SrH4P2O6 (P-1) | HSE06 | electronic dielectric constant: 2.46 | refr. index: 1.57 | birefringence δ: 0.061 | reflectance in the transparent region below the gap: 0.049 | high-frequency polarizability α∞: 11.4 Å³ per formula unit
SnGa4Sb2Te (I-42m), electron carriers | r2SCAN+SOC (remark: The undoped crystal's own electrons and holes change the coefficient by 10 μV/K or more up to 10¹⁸ per cm³ at 600 K and up to 10¹⁹ at 900 K, and the second set's often at heavier doping and lower temperature too. Those values hang on the gap, and on giving electrons and holes the same relaxation time. r2SCAN usually makes a gap too narrow. HSE06 gives these bands a gap of 0.63 eV) | largest ratio of power factor to scattering time at 300 K: 11 ×10¹⁰ W/(m K² s) | largest ratio of power factor to scattering time at 600 K: 37 ×10¹⁰ W/(m K² s) | largest ratio of power factor to scattering time at 900 K: 72 ×10¹⁰ W/(m K² s)
ZnBi2O4 (C2/m), electron carriers | HSE06+SOC | largest ratio of power factor to scattering time at 300 K: 7.0 ×10¹⁰ W/(m K² s) | largest ratio of power factor to scattering time at 600 K: 16 ×10¹⁰ W/(m K² s) | largest ratio of power factor to scattering time at 900 K: 26 ×10¹⁰ W/(m K² s)
tetragonal SBT | r²SCAN | percent change in lattice parameter a per 1% change in volume: 0.17 | Δc/c (%) per 1% ΔV/V: 0.65